Calculated properties

| crystal | symmetry | case | theory | remark | result |
|---|---|---|---|---|---|
| surface reaction SiHCl3* → SiCl3* + H* over CoSi(100) (Co/Si termination) at an iPr-amd coverage of 1.3 per nm² | - | 1.56 nm² cell, iPr-amd: N,N'-diisopropylacetamidinate | harmonic transition-state theory on RPBE//rev-vdW-DF2 | any barrier to entering the layer is left out; may be too fast, as any rise to the separated fragments isn't counted | base-10 logarithm of the reaction probability per incident gas molecule at 300 °C, if not blocked by the layer -17.4 |
| α-quartz GeO2 | - | defect pair of Ge-site Al and O-site N (Al_Ge–N_O), charge +1, spin 1/2, about C1 symmetry, nucleus: O with 2 Ge at 1.72 to 1.75 Å, 3.0 Å from the atom with the most spin | r2SCAN on HSE06 geometries | in a test radical the isotropic part was over 25% off the all-electron value | isotropic ¹⁷O HFCC -4.47 MHz; uniaxial hyperfine constant b of the oxygen-17 nucleus (A∥ = a + 2b) -2.89 MHz |
| clean (110) surface of molybdenum | - | band of the wag of H bonded to Mo and Si (mixed with the motion of the slab's own bonds; one mode per cell) at the reacting site after the step Si2H6 → SiH3* + SiH3*, 1.1 nm² surface cell | r2SCAN+rVV10 | the product may have lower forms | share of the assigned vibration in the band 73 % |
| hexagonal La2O3 | P-3m1, #164 | La-site Sn (Sn_La), charge 0, spin 1/2, about C3v symmetry, nucleus: O with 5 La at 2.42 to 2.83 Å, 3.21 Å from the atom with the most spin, mean of 3 alike | r2SCAN on HSE06 geometries | this charge is never the stable one | nuclear quadrupole coupling constant of ¹⁷O 0.89 MHz; net spin within the atom's Voronoi cell 0.037 electrons |
| bare Ta(110) | - | ordered monolayer of the phosphonic acid C6H2F5O3P (R-PO(OH)2 → RPO3H* + ½ H2, R = pentafluorophenyl), 3.26 molecules per nm², 2 per cell | r2SCAN+rVV10 on rev-vdW-DF2 geometries | not checked against measurements | reaction energy per molecule relative to the uncoated surface and gas-phase molecules (negative = favorable) -4.04 eV; substrate workfunction (WF) before SAM deposition 4.98 eV |
| gas-phase dissociative electron attachment e⁻ + MgCp(NHtBu) → MgCp + NHtBu⁻ | - | - | PBE0-D3(BJ)//ωB97X-D3(BJ) | not checked against measurements | thermodynamic threshold (T = 0 K) 2.50 eV |
| amorphous indium-gallium oxide (1:1 In:Ga) | - | O atom (bonded to 2 In and 2 Ga at 1.94 to 2.21 Å) (the higher in coupling of 2 such), non-defective cell, melt-quench realization 8 | r2SCAN with semicore states | such values missed their lab check; a learned potential made the glass | NQCC C_Q for ¹⁷O 2.82 MHz |
| sapphire (Al2O3) | - | Al-site Pt (Pt_Al), charge -2, spin 1/2, about C1 symmetry, nucleus: O with 3 Al at 1.76 to 1.89 Å and 1 Pt at 2.02 Å, 2.02 Å from the atom with the most spin | PBEsol on HSE06 geometries | this charge is never the stable one | isotropic ¹⁷O HFCC -4.37 MHz; uniaxial hyperfine constant b of the oxygen-17 nucleus (A∥ = a + 2b) -6.80 MHz; nuclear quadrupole coupling constant of ¹⁷O 1.90 MHz; net spin within the atom's Voronoi cell 0.045 electrons |
| the gas-phase reaction SiMe3(NMe2) + HF → SiMe3F + HNMe2 | - | - | transition-state theory on ωB97M-V//PBE0-D3(BJ) | not checked against measurements; the barrier from the reactants' complex may be much higher | decadic logarithm of the rate per molecule (s⁻¹) at T = 200 °C with 100 Pa of the co-reactant 0.7; decadic logarithm of the rate per molecule (s⁻¹) at T = 300 °C with 100 Pa of the co-reactant 0.9; decadic logarithm of the rate per molecule (s⁻¹) at T = 400 °C with 100 Pa of the co-reactant 1.0 |
| amorphous indium-zinc oxide (2:1 In:Zn) | - | In atom (bonded to 6 O; 3.75 Å from the defect) at an O vacancy holding one H (charge +1; as H on metal; the missing O was bonded to 2 In and 1 Zn; nearest metals Zn at 1.8 Å, In at 2.1 Å, In at 2.6 Å, In at 3.7 Å and Zn at 3.8 Å) | HSE06 on r2SCAN geometries | such values missed their lab check, which had only other elements; a learned potential made the glass; includes a lasting rearrangement of the glass; the sign means little, as η is near 1 | ¹¹⁵In quadrupolar coupling constant C_Q 323 MHz |
| aqueous oxidation of the Ge-Si bond in GeH2(OH)-SiH3, a cluster model of SiGe, by peracetic acid with HF | - | nonconcerted oxidation, 3 additional explicit H₂O, 1 M preformed etchant complex | ωB97M-V/SMD//B3LYP-D4 | this method missed its lab check; the change with temperature is unreliable; ωB97M-V's barriers for Ge and SiGe are far above those from measured etch rates | ΔG‡ at 80 °C (maximum rise in G from the reactants or any prior minimum) 97.4 kJ mol⁻¹; base-10 logarithm of the per-bond Eyring rate in s⁻¹ at 80 °C and a pre-associated etchant concentration of 1 mol L⁻¹ -1.5 |
| amorphous Ga_1Sn_1O_x | - | - | TASK | a learned potential made the glass; not checked against measurements | mean conduction-band effective mass 0.309 m_0 |
| interstitial Sn in organosilicate glass (SiCOH) with a methyl-to-Si ratio of 1 | - | in the 0 charge state, mean over the most stable site of each cell | HSE06 on r2SCAN geometries | not checked against measurements; the glass is a bond-switching model | solution energy with a gas-phase Sn atom as reference -0.66 eV |
| monoclinic ZrO2 | P21/c | Mo on Zr's site, charge +1, spin 1/2, about C1 symmetry, nucleus: Zr with 7 O at 2.03 to 2.28 Å, 3.32 Å from the atom with the most spin | DD-PBE0 on HSE06 geometries | hardly checked against measurements for such a metal; the isotropic part is numerically unsure by about 3 MHz; the isotropic part lacks core polarization | ⁹¹Zr isotropic hyperfine coupling constant -5.35 MHz |
| Si | - | defect pair of an Al substitutional and an interstitial O atom (Al_Si–O_i), N↑ − N↓ equivalent to 1 μB at q = 0 and 0 μB at q = -1 | HISS + one-dimensional multiphonon theory with HSE06 coupling | one charge is never the lowest (negative U); from an extrapolated curve; near or past the s-wave limit, so it only shows fast capture; such values missed their lab check badly, and real capture can be far faster | hole capture cross-section σ_p at 300 K via direct multiphonon emission, defect charge q = -1 before capture 6.7e-13 cm² |
| zb-ZnS(110) with one H2S per outermost Zn, 1/3 dissociated into SH + H | - | surface S atom (bonded to Zn, and to Si of the adsorbate; accepting 2 H bonds from S; 0.2 Å below the adsorbate-free surface's top heavy atom) beside the adsorbed product of the step S-H* + Si2Cl6 → S-Si(SiCl3)Cl2* + HCl (SiCl3 = trichlorosilyl), coverage 0.82 × 10¹⁴ cm⁻² | HSE06 ΔSCF on r2SCAN+rVV10 geometries | its lab check passed, but had no case like this; the surface is metastable, as it has a lower form; the product may have lower forms | S 2p3/2 core ionization energy (relative to the vacuum level of the surface with no adsorbate, calibrated using one experimental peak) 166.54 eV; S 2p3/2 BE shift from the substrate signal 0.18 eV |
| Zn2SnO4 (P4122):H_O 3.12%, 1.5×10²¹ cm⁻³ | - | neutral dopants in a periodic supercell, site with 3 Zn and 1 Sn neighbours, lattice fixed at the undoped host's r2SCAN values, site symmetry 1, without spin-orbit coupling | TASK on r2SCAN geometries | the same calculation in HSE06 missed its lab check | calculated energy gap change due to doping, between the band edges of host character 0.212 eV |
| fluorinated (-111) surface of monoclinic HfO2 with 18.3 fluorine atoms per square nanometer | - | recoil ejection of HfF from the surface, outward-normal kick to HfF (4× Hf-O, 4× Hf-F surface bonds, Hf at −2.02 Å relative to the highest atom), 1.31 nm² cell area, 0 K, one trajectory, 12.42 eV recoil, fragment comprising the kicked atoms and ligands that remained bound to them, less any that dissociated | r2SCAN molecular dynamics | may be off, as the trajectory didn't conserve energy well | magnetic moment within the departing fragment's atomic spheres at 15.71 fs 0.00 μ_B; magnetic moment within the departing fragment's atomic spheres at 32.27 fs 0.00 μ_B; magnetic moment within the departing fragment's atomic spheres at 47.99 fs 0.00 μ_B; magnetic moment within the departing fragment's atomic spheres at 67.23 fs 0.00 μ_B; magnetic moment within the departing fragment's atomic spheres at 85.19 fs 0.00 μ_B; magnetic moment within the departing fragment's atomic spheres at 109.19 fs 0.00 μ_B |
| copper (100) surface, bare before adsorption, with 15.8 × 10¹⁴ S atoms/cm² adsorbed | - | removal of one surface atom as Cu(g), 1.01 nm² supercell | RPBE//r2SCAN+rVV10 | not checked against measurements; a rebuilt layer, which a real surface needn't reach; an upper bound | minimum removal energy over the sites sampled, any ligands coming from the surface 3.08 eV |
| bare InP(110) following fluorine adsorption, 16.3 × 10¹⁴ cm⁻² F added | - | removal of one surface atom as PF3(g), 1.47 nm² supercell | rev-vdW-DF2//r2SCAN+rVV10 | not checked against measurements; a rebuilt layer, which a real surface needn't reach; an upper bound | minimum removal energy over the sites sampled, any ligands coming from the surface 0.90 eV |
| amorphous indium-gallium oxide (2:1 In:Ga) | - | 108 O atoms, non-defective cell, melt-quench realization 3 | r2SCAN meta-GGA | not checked against measurements; a learned potential made the glass | site-averaged O 1s binding energy shift ΔE_B without final-state effects for the 11 atoms with a first coordination shell of 1 In and 2 Ga, relative to the overall O average 0.03 eV |
| amorphous phase of In-Ga-Zn-O with 1:2:1 cation stoichiometry | - | O atom (bonded to 2 In, 1 Ga and 1 Zn; 3.12 Å from the defect) at an O vacancy (charge 0; the missing O was bonded to 2 Ga and 1 Zn; nearest metals Zn at 1.6 Å, Ga at 1.7 Å, Ga at 2.3 Å, Ga at 2.8 Å and Zn at 3.7 Å) | HSE06 on r2SCAN geometries | such values missed their lab check; a learned potential made the glass | NQCC C_Q for ¹⁷O 1.96 MHz |
| α-cristobalite SiO2(101) surface with 4.9 single silanols/nm² | - | etch step (*O)3SiF + H2O(g) → (*O)2SiF(OH) + *OH (H2O breaking the Si-O back bond; biaxially strained by +4%), cell area 1.76 nm² | r2SCAN+rVV10 | the reference surface relaxed to a lower form | vacuum-aligned HOMO level of the starting slab -8.22 eV; lowest unoccupied level of the slab relative to the vacuum level before reaction -1.71 eV; change in surface-normal dipole per cell at the TS vs. the pre-reaction surface (outward positive) 0.30 e Å |
| AlH(CH3)2* → Al(CH3)2* + H* on the Al-terminated Al3Ti(110) surface with 3.6 N(CH3)2/nm² preadsorbed | - | supercell area of 1.4 nm² | optB88-vdW//rev-vdW-DF2 | this method puts whole depositions too far uphill; the layer rearranges into a higher form than its reference, and a lower one may exist; an adsorbed state may be short-lived; it may split as it lands | energy change of the surface reaction, each species adsorbed on its own -0.04 eV |
| rutile GeO2:F (P42/mnm) with F_O on 3.12% of O sites, 2.2×10²¹ cm⁻³ | - | neutral dopants in a periodic supercell, undoped r2SCAN lattice parameters | r2SCAN meta-GGA | not checked against measurements | average linear lattice expansion if the cell were free to relax 0.644 %; (c − c₀)/c₀ expected on cell optimisation 0.750 %; lattice strain ε_⊥c for an unconstrained cell 0.592 %; lattice strain Δa/a_0 normalised by the number of dopant atoms per unit volume 2.88 Å³; calculated lattice-strain component of ΔE_g upon doping -0.273 eV |
| bixbyite Y2O3 | - | Cl_i diffusion, path: the lowest for long-range travel, charge +1 | r2SCAN meta-GGA | a rival form or path lies close; not checked against measurements | E_m(ΔV/V_0 = -1.5%, hydrostatic strain) 1.520 eV; E_m(ΔV/V_0 = +1.5%, hydrostatic strain) 1.569 eV; E_m at -2% biaxial (001) in-plane strain, most favourable orientation 1.545 eV; E_m at +2% biaxial (001) in-plane strain, most favourable orientation 1.594 eV; migration energy at -1% strain under uniaxial stress along [110], most favorable orientation 1.518 eV; migration energy at +1% strain under uniaxial stress along [110], most favorable orientation 1.546 eV |
| the gas-phase dissociation RhCp(vtms)⁻ (rearranged) → RhCp⁻ + SiMe3(vinyl) | - | vtms: vinyltrimethylsilane | ωB97M-V//ωB97X-D3(BJ) | not checked against measurements | reaction energy for dissociation at 0 K 2.66 eV |
| O monomer on Nb(110) | - | - | DFT (PBEsol) | not checked against measurements | adatom binding energy relative to the free atom (negative = bound) -8.248 eV |
| rutile TiO2 | P4_2/mnm, #136 | Ti-site Os (Os_Ti), charge +1, spin 3/2, about D2h symmetry, nucleus: Ti with 6 O at 1.89 to 2.01 Å, 3.02 Å from the atom with the most spin, mean of 2 alike | DD-PBE0 on HSE06 geometries | not checked against measurements | ⁴⁷Ti quadrupolar coupling constant -15.6 MHz |
| V2AlC | P6_3/mmc, #194 | Cl bound to the V vacancy, 3-fold V-coordinated Cl, one Al transferred from the Al to the V sublattice, relative to the defect-free host, chemical potentials from gaseous Cl2 and pure V | r2SCAN meta-GGA | not checked against measurements | dissolution energy neglecting zero-point vibrations 3.46 eV; ZPE-corrected solution energy 3.49 eV |
| GaN | - | Ga-site W (W_Ga), charge +1, spin 1, about C3v symmetry, nucleus: Ga with 4 N at 1.94 to 1.98 Å, 3.28 Å from the atom with the most spin, mean of 3 alike | PBEsol on HSE06 geometries | - | nuclear quadrupole coupling constant (NQCC) of gallium-69 10.6 MHz; net spin within the atom's Voronoi cell 0.018 electrons |
| cubic BN (F-43m) with Si/(Si+N) = 1.56% (1.3×10²¹ cm⁻³) | - | non-SOC calculation, ordered array of charge-neutral dopants, undoped r2SCAN cell parameters, dopant point group 3m | r2SCAN meta-GGA | not checked against measurements; another form is close in energy, and other methods may prefer it; other states lie between the host-like edges | calculated energy gap change due to doping, between the band edges of host character 0.177 eV |